Simulation summary

## triclinic Cu$_5$PdGe$_5$O$_{14}$(CO$_4$) (No. 1)
r2SCAN+U results
ΔE$_f$: -1.32 eV atom⁻¹

## orthorhombic Mn$_3$Ta$_8$S$_{16}$ (No. 53)
r2SCAN+rVV10 results
ΔE$_f$: -1.29 eV atom⁻¹